Computed values

Within PBEsol (partly with r²SCAN force constants) + T-matrix and Boltzmann transport, interstitial Al in GaN (charge state +1, free-carrier scattering neglected, defect concentration 1 × 10²⁰ cm⁻³, directionally averaged) (remark: the same calculation in r2SCAN missed its lab check on dopants that give free carriers; the defect's scattering is probably a little low; rough, as an atom is too loosely held to be harmonic) is found to have a reduction of the lattice thermal conductivity at 300 K of 63 % and an added thermal resistivity at 300 K of 7.7 m K/kW. Within HSE06 (partly with r²SCAN force constants) + T-matrix and Boltzmann transport, K on Ga's site in β-Ga2O3 (space group C2/m) (octahedral Ga site, charge -2, no free-carrier scattering, 1e20 defects/cm³, averaged over directions) (remark: the same calculation in r2SCAN missed its lab check on dopants that give free carriers; the defect's scattering is probably a little low; probably a little high, from the phonon mesh) is found to have a reduction of the lattice thermal conductivity at 300 K of 19 % and an added thermal resistivity at 300 K of 15 m K/kW. An Ag substitutional on Al in AlN (q = +1, S = 3/2, n_def = 1×10²⁰ cm⁻³, without phonon–carrier scattering, orientational average) was studied in r²SCAN + T-matrix and Boltzmann transport (remark: this method missed its lab check on dopants that give free carriers; the defect's scattering is probably a little low; leaves out scattering by the defect's spin or reorientation), where its reduction of the lattice thermal conductivity at 300 K equals 65 % and its added thermal resistivity at 300 K equals 5.3 m K/kW. Within r²SCAN + T-matrix and Boltzmann transport, a W substitutional on Si in 4H-SiC (space group P63mc) (polytype 4H, Si k-site, defect charge +1, spin S = 1/2, no carrier-phonon scattering, N_def = 1×10²⁰ cm⁻³, orientational average) (remark: this method missed its lab check on dopants that give free carriers; the defect's scattering is probably a little low; leaves out scattering by the defect's spin or reorientation; rough, as its electronic state depends on the k-points) is found to have a reduction of the lattice thermal conductivity at 300 K of 72 % and an added thermal resistivity at 300 K of 6.0 m K/kW. Within PBEsol (partly with r²SCAN force constants) + T-matrix and Boltzmann transport, a Ge substitutional on Zr in baddeleyite (ZrO2) (direction-averaged, at a neutral defect density of 1e20 cm^-3) (remark: the same calculation in r2SCAN missed its lab check; the host's anharmonic force constants fit less well than usual) is found to have a reduction of the lattice thermal conductivity at 300 K of 8.9 % and an added thermal resistivity at 300 K of 9.1 m K/kW. Interstitial Zn in MgO (uncharged defects, concentration 1×10^20 cm^-3) was studied in HSE06 (partly with r²SCAN force constants) + T-matrix and Boltzmann transport (remark: the same calculation in r2SCAN missed its lab check), where its reduction of the lattice thermal conductivity at 300 K equals 45 % and its added thermal resistivity at 300 K equals 15 m K/kW. Within HSE06 (partly with r²SCAN force constants) + T-matrix and Boltzmann transport, a B substitutional on In in cubic In2O3 (C2-symmetric In site, q = +3, 1 unpaired electron(s), off-centre B, no free-carrier scattering, 1×10²⁰ cm⁻³) (remark: the same calculation in r2SCAN missed its lab check on dopants that give free carriers; the defect's scattering is probably a little low; leaves out scattering by the defect's spin or reorientation) is found to have a reduction of the lattice thermal conductivity at 300 K of 27 % and an added thermal resistivity at 300 K of 29 m K/kW. Within HSE06 (partly with r²SCAN force constants) + T-matrix and Boltzmann transport, a Pb substitutional on Si in beta-Si3N4 (direction-averaged, at a neutral defect density of 1e20 cm^-3) (remark: the same calculation in r2SCAN missed its lab check; this method makes the pure crystal's conductivity far too high; a defect's relative effect may be much too large) is found to have a reduction of the lattice thermal conductivity at 300 K of 74 %. Within r²SCAN + T-matrix and Boltzmann transport, a Pt substitutional on Ga in GaAs (q = +1, defect density 1×10²⁰ cm⁻³, without phonon-carrier scattering) (remark: this method missed its lab check on dopants that give free carriers; the defect's scattering is probably a little low; rough, as its electronic state depends on the k-points; rough, as its distortion may be an artifact of one k-point; sensitive to a small gap between the defect's levels) is found to have a reduction of the lattice thermal conductivity at 300 K of 69 % and an added thermal resistivity at 300 K of 53 m K/kW. A Br substitutional on As in InAs (q = +2, defect density 1×10²⁰ cm⁻³, without phonon-carrier scattering) was studied in HSE06 (partly with r²SCAN force constants) + T-matrix and Boltzmann transport (remark: the same calculation in r2SCAN missed its lab check on dopants that give free carriers; the defect's scattering is probably a little low), where its reduction of the lattice thermal conductivity at 300 K equals 50 % and its added thermal resistivity at 300 K equals 37 m K/kW.